clean Rh(111), ordered monolayer of the sulfonic acid C18H38O3S (R-SO3H → RSO3* + ½ H2, R = octadecyl); r²SCAN+rVV10 on rev-vdW-DF2 geometries (remark: this kind of calculation missed its lab check); grafting density σ with minimum energy per molecule (σ = 3.22, 4.02 or 4.6): 4.02 molecules/nm²